Computed values

monoclinic HfO2 [P2_1/c], C–Lu complex (C_O–Lu_Hf), charge +2, spin 1/2, on the O site with 3 Hf at a mean 2.08 Å, about C1 symmetry, nucleus: Hf with 6 O at 2.06 to 2.22 Å and 1 C at 2.30 Å, 2.3 Å from the atom with the most spin
functional: PBEsol on HSE06 geometries
remark: the isotropic part lacks core polarization
¹⁷⁷Hf isotropic hyperfine parameter a_iso: 32.1 MHz
axial part (A∥ − A_iso)/2 of the ¹⁷⁷Hf hyperfine tensor: 11.1 MHz